gallium monoarsenide was studied in TASK, where its mean electron mass equals 0.08 electron masses. When it is measured, the electron mass is 0.067 m_e (zinc blende, 0 K). TiNb2N3 (No. 139) was studied in r²SCAN, where its density of states within about 0.2 eV of the Fermi level equals 0.455 states/eV per atom.